{"compound": "Zr2Pt9Sb", "space_group": "P4/mmm", "method": "DFT (r2SCAN)", "4d-projected local density of states at the Fermi level per eV per zirconium atom": 0.20, "5d-projected local density of states at the Fermi level per eV per platinum atom": 0.22, "5s-projected local density of states at the Fermi level per eV per antimony atom": 0.043, "5p-projected local density of states at the Fermi level per eV per antimony atom": 0.87}
{"compound": "RbFe3(CO3)4", "space_group": "C2, no. 5", "method": "r2SCAN+U", "net spin moment [Bohr magnetons per atom]": 0.00}
{"compound": "Ba2Ni4Ga3Sn", "space_group": "P-4m2, no. 115", "method": "DFT (r2SCAN)", "elastic tensor component C11 [GPa]": 114, "elastic tensor component C12 [GPa]": 49.8, "elastic tensor component C13 [GPa]": 47.3, "elastic tensor component C33 [GPa]": 58.7, "elastic tensor component C44 [GPa]": 23.6, "elastic tensor component C66 [GPa]": 12.4}
{"compound": "BaCuInF7", "space_group": "C2/c, no. 15", "method": "r2SCAN+U", "local magnetic moment on Cu [μB]": 0.79}